## am-InGaZnO₄, Zn atom (neighbours O at 1.93, 1.93, 1.96 and 2.12 Å; nearest metal Zn at 2.94 Å; 3.39 Å from the defect) at an O vacancy (charge +2; the missing O was bonded to 2 In and 1 Zn; nearest metals Zn at 2.0 Å, In at 2.1 Å, In at 2.3 Å, Zn at 2.7 Å and Zn at 3.1 Å)
HSE06 ΔSCF on r2SCAN geometries results
remark: not checked against measurements; a learned potential made the glass; without the cell's charged background, about 0.2 eV higher per unit of positive charge
Zn 2p binding energy relative to the average for zinc in the defect-free film: -0.07 eV